DFT results

NaCl-type LiH; r²SCAN+rVV10; elastic stiffness coefficient c33 85.5 GPa; elastic stiffness coefficient c44 51.8 GPa; elastic stiffness coefficient c66 51.8 GPa; vs experimental value: C44 = 46.37 GPa (single crystal, 298 K, 7Li isotope, adiabatic)